r2SCAN+rVV10 shifted to the HSE06 gap gives C20H18N2O8 (P-1) an E_onset (direct absorption, α = 1/μm) of 3.42 eV, a computed energy difference ΔE (absorption onset minus band gap) of 0.06 eV, an E_onset (direct absorption, α = 10/μm) of 3.65 eV, an optical absorption coefficient for vertical transitions at a wavelength of 589 nm of 0.00 per μm and an ideal solar cell efficiency for a 0.5 μm thick absorber with direct absorption only of 1.6 %.
r2SCAN shifted to the HSE06 gap predicts that indium orthoniobate (InNbO4) (Cmmm, No. 65) has an E_onset (direct absorption, α = 1/μm) of 4.32 eV, a computed energy difference ΔE (absorption onset minus band gap) of 0.74 eV, an E_onset (direct absorption, α = 10/μm) of 5.13 eV, an optical absorption coefficient for vertical transitions at a wavelength of 589 nm of 0.00 per μm and an ideal solar cell efficiency for a 0.5 μm thick absorber with direct absorption only of 0.0 %.